Computed values

[r2SCAN+D3(BJ)-ATM] CsMg2Zn2As3 (space group P-4m2), neutral arsenic vacancy (4-fold site), supercell of 32 atoms (remark: doubtful): total magnetization of the cell = 0.333 μB, largest single-site spin moment (m_max) = 0.042 μB
[HSE03] 1T-VSe2 (space group P-3m1), Si substituting for Se, 1 in 18: total magnetization of the cell = 10.58 μB, largest single-site spin moment (m_max) = 1.652 μB
[SCAN] Pb2CdSeTe2 (space group P-3m1), arsenic atom occupying a tellurium lattice site, on 1 of 8 sublattice sites (remark: doubtful: the moment doesn't fit the electron count, so bands are partly filled on this k-mesh): total magnetization of the cell = 0.889 μB, largest single-site spin moment (m_max) = 0.135 μB
[DFT-LDA] RuCuAl (space group F-43m), Mo substituting for Ru, 25% Mo (remark: doubtful: the moment doesn't fit the electron count, so bands are partly filled on this k-mesh): total magnetization of the cell = 0.804 μB, largest single-site spin moment (m_max) = 0.201 μB
[r2SCAN meta-GGA] CsFeGaF6 (space group P312), neutral oxygen interstitial defect, supercell of 27 atoms: total magnetization of the cell = 14 μB, largest single-site spin moment (m_max) = 3.901 μB
[BLYP+U] ilmenite-type ZnSiO3 (space group R-3), Co substituting for Zn, 1 in 8: total magnetization of the cell = 3 μB, largest single-site spin moment (m_max) = 2.772 μB
[HSE06+D3(BJ)] Ca2Al2Se5 (space group P-3m1), germanium atom occupying an aluminum lattice site, on 1 of 8 sublattice sites (remark: doubtful): total magnetization of the cell = 0.500 μB, largest single-site spin moment (m_max) = 0.096 μB
[DFT-LDA] ScMoO4F (space group C2/m), neutral native fluorine interstitial, supercell of 28 atoms: total magnetization of the cell = 1 μB, largest single-site spin moment (m_max) = 0.214 μB
[DFT-LDA] TiSnS2Se2 (space group P-3m1), niobium atom occupying a titanium lattice site, on 1 of 4 sublattice sites (remark: doubtful): total magnetization of the cell = 0.419 μB, largest single-site spin moment (m_max) = 0.115 μB
[r2SCAN meta-GGA] NaLaOsH6 (space group F-43m), Ca substituting for Na, 1 in 8 (remark: doubtful: the moment doesn't fit the electron count, so bands are partly filled on this k-mesh): total magnetization of the cell = 0.771 μB, largest single-site spin moment (m_max) = 0.029 μB
[vdW-DF-cx] zinc-blende SiGe (space group F-43m), Re substituting for Si, 1 in 27 (remark: doubtful): total magnetization of the cell = 0.242 μB, largest single-site spin moment (m_max) = 0.163 μB
[DFT (PBEsol)] rhombohedral Al4C3 (space group R-3m), manganese atom occupying an aluminum lattice site (site 2 of 2), on 1 of 16 sublattice sites: total magnetization of the cell = 4 μB, largest single-site spin moment (m_max) = 3.345 μB
[DFT (PBEsol)] rhombohedral LaGaO3, gadolinium atom occupying a lanthanum lattice site, on 1 of 8 sublattice sites: total magnetization of the cell = 7 μB, largest single-site spin moment (m_max) = 6.876 μB
[DFT (PBEsol)] SrH2O2 (space group Pnma), scandium atom occupying a strontium lattice site, on 1 of 8 sublattice sites (remark: doubtful: the cell isn't fully relaxed): total magnetization of the cell = 0.938 μB, largest single-site spin moment (m_max) = 0.033 μB
[r2SCAN+D3(BJ)] CaWO4 (space group C2/c), hafnium atom occupying a calcium lattice site, on 1 of 4 sublattice sites: total magnetization of the cell = 2 μB, largest single-site spin moment (m_max) = 0.479 μB
[DFT (PBEsol)] YVO4 (space group I41/amd), Ru substituting for V, 1 in 6: total magnetization of the cell = 1 μB, largest single-site spin moment (m_max) = 0.603 μB
[r2SCAN-L] Mg3CdO4 (space group Pmn21), copper atom occupying a magnesium lattice site (site 2 of 2), on 1 of 12 sublattice sites: total magnetization of the cell = 1 μB, largest single-site spin moment (m_max) = 0.640 μB
[DFT (PBEsol)] Cs2InCl5 (space group P4/mmm), selenium atom occupying a chlorine lattice site (6-fold site), on 1 of 20 sublattice sites: total magnetization of the cell = 1 μB, largest single-site spin moment (m_max) = 0.567 μB
[DFT-LDA] Bi2Se3O10 (space group C2/c), nickel atom occupying a selenium lattice site (3-fold site), on 1 of 6 sublattice sites: total magnetization of the cell = 4 μB, largest single-site spin moment (m_max) = 1.738 μB
[r2SCAN meta-GGA] Sr2YAsO6 (space group R-3), neutral strontium vacancy, supercell of 30 atoms: total magnetization of the cell = 2 μB, largest single-site spin moment (m_max) = 0.314 μB
[HSE06 hybrid DFT] In3Al4AsSb6 (space group R3m), neutral indium vacancy (next to 1 As and 3 Sb), supercell of 42 atoms (remark: doubtful): total magnetization of the cell = 0.998 μB, largest single-site spin moment (m_max) = 0.086 μB
[DFT (PBEsol)] geikielite (MgTiO3) (space group R-3), Cd substituting for Ti, 7.14% Cd: total magnetization of the cell = 2 μB, largest single-site spin moment (m_max) = 0.295 μB
[DFT-LDA] RbCrSe2 (space group R3m), neutral Se vacancy (site 2 of 2), 28-atom cell: total magnetization of the cell = 23 μB, largest single-site spin moment (m_max) = 3.639 μB
[HSE06 hybrid DFT] Hg2Zn5S6Te (space group R3m), neutral mercury vacancy (site 1 of 2), supercell of 42 atoms (remark: doubtful): total magnetization of the cell = 0.000 μB